Sc-substituted polar orthorhombic HfO2 with Sc on 6.25% of cation sites and 1.56% of the O sites vacant to compensate it, clamped to the polar phase's (001) plane at -2% biaxial strain, in its own lowest orientation, one quasi-random Hf30Sc2O63 cell; r²SCAN (remark: not checked against measurements); energy relative to the polar Pca21 film -24.8 meV per formula unit
orthorhombic antipolar polymorph of ZrO2 with Pbca symmetry, clamped to the polar phase's (101) plane at -3% biaxial strain, in its own lowest orientation; r²SCAN (remark: not checked against measurements); energy relative to the polar Pca21 film -24.6 meV per formula unit
Ga-substituted polar orthorhombic Hf0.5Zr0.5O2 with Ga on 12.5% of cation sites and 3.12% of the O sites vacant to compensate it, clamped to the polar phase's (001) plane at -2% biaxial strain, in its own lowest orientation, one quasi-random Hf14Zr14Ga4O62 cell; GGA-PBEsol (remark: not checked against measurements); energy relative to the polar Pca21 film -20.1 meV per formula unit
tetragonal (P42/nmc) HfO2:La with La at a cation-site fraction of 12.5% and compensating V_O at an O-site fraction of 3.12%, clamped to the polar phase's (001) plane at -2% biaxial strain, in its own lowest orientation, one quasi-random Hf28La4O62 cell; r²SCAN+rVV10 (remark: this method missed its lab check; the polar phase is strongly distorted; the tetragonal cell is distorted, and is tetragonal only on average); energy relative to the polar Pca21 film -21.2 meV per formula unit
antipolar Pbca-Hf0.5Zr0.5O2 with 6.25% of the host cations replaced by tin, clamped to the polar phase's (001) plane at 0% biaxial strain, in its own lowest orientation, one quasi-random Hf15Zr15Sn2O64 cell; r²SCAN (remark: not checked against measurements); energy relative to the polar Pca21 film -8.5 meV per formula unit
Hf0.5Zr0.5O2:(La,Ta) in the polar Pca2₁ phase, on 6.25% and 6.25% of cation sites respectively, clamped to the polar phase's (001) plane at +2% biaxial strain, in its own lowest orientation, one quasi-random Hf14Zr14La2Ta2O64 cell; LDA (remark: not checked against measurements); energy relative to the polar Pca21 film -9.4 meV per formula unit
antipolar orthorhombic (Pbca) HfO2 with Gd on 6.25% of the cation sites and compensating vacancies on 1.56% of the O sites, clamped to the polar phase's (001) plane at -1% biaxial strain, in its own lowest orientation, one quasi-random Hf30Gd2O63 cell; GGA-PBEsol (remark: not checked against measurements); energy relative to the polar Pca21 film -15.1 meV per formula unit
zinc-doped ZrO2, monoclinic P21/c polymorph, 3.12% cation-site substitution, 1.56% of O sites vacant as compensation, clamped to the polar phase's (001) plane at 0% biaxial strain, in its own lowest orientation, one quasi-random Zr31ZnO63 cell; r²SCAN+rVV10 (remark: not checked against measurements); energy relative to the polar Pca21 film -29.8 meV per formula unit
antipolar Pbca-HfO2 with 12.5% of the host cations replaced by titanium, clamped to the polar phase's (001) plane at -2% biaxial strain, in its own lowest orientation, one quasi-random Hf28Ti4O64 cell; r²SCAN (remark: not checked against measurements); energy relative to the polar Pca21 film -28.7 meV per formula unit
beryllium-doped Hf0.5Zr0.5O2, monoclinic P21/c polymorph, 3.12% cation-site substitution, 1.56% of O sites vacant as compensation, clamped to the polar phase's (111) plane at 0% biaxial strain, in its own lowest orientation, one quasi-random Zr16Hf15BeO63 cell; GGA-PBEsol (remark: not checked against measurements; the monoclinic phase is strongly distorted); energy relative to the polar Pca21 film 29.6 meV per formula unit
antipolar Pbca phase of ZrO2 with Sc substituted on 12.5% of the cation sites and 3.12% of the O sites vacant for charge compensation, clamped to the polar phase's (001) plane at +2% biaxial strain, in its own lowest orientation, one quasi-random Zr28Sc4O62 cell; r²SCAN (remark: not checked against measurements; the polar phase is strongly distorted); energy relative to the polar Pca21 film -8.9 meV per formula unit
polar orthorhombic (Pca21) Hf0.5Zr0.5O2, clamped to the polar phase's (011) plane at 0% biaxial strain, in its own lowest orientation, one quasi-random Hf16Zr16O64 cell; GGA-PBEsol (remark: not checked against measurements); energy relative to the polar Pca21 film 0.0 meV per formula unit
antipolar Pbca phase of HfO2 with Y substituted on 12.5% of the cation sites and 3.12% of the O sites vacant for charge compensation, clamped to the polar phase's (001) plane at +2% biaxial strain, in its own lowest orientation, one quasi-random Hf28Y4O62 cell; HSE06 on r²SCAN+rVV10 geometries (remark: not checked against measurements); energy relative to the polar Pca21 film -11.4 meV per formula unit
Mg-substituted polar orthorhombic Hf0.5Zr0.5O2 with Mg on 6.25% of cation sites and 3.12% of the O sites vacant to compensate it, clamped to the polar phase's (111) plane at +2% biaxial strain, in its own lowest orientation, one quasi-random Hf15Zr15Mg2O62 cell; HSE06 on r²SCAN+rVV10 geometries (remark: not checked against measurements); energy relative to the polar Pca21 film 0.4 meV per formula unit
tetragonal (P42/nmc) ZrO2:In with In at a cation-site fraction of 6.25% and compensating V_O at an O-site fraction of 1.56%, clamped to the polar phase's (001) plane at 0% biaxial strain, in its own lowest orientation, one quasi-random Zr30In2O63 cell; LDA (remark: the same calculation in r2SCAN+rVV10 missed its lab check); energy relative to the polar Pca21 film 8.5 meV per formula unit
t-phase HfO2 (space group P42/nmc) with 6.25 cation% La and 6.25 cation% Ta, clamped to the polar phase's (001) plane at 0% biaxial strain, in its own lowest orientation, one quasi-random Hf28La2Ta2O64 cell; r²SCAN+rVV10 (remark: this method missed its lab check; the tetragonal cell is distorted, and is tetragonal only on average); energy relative to the polar Pca21 film 43.3 meV per formula unit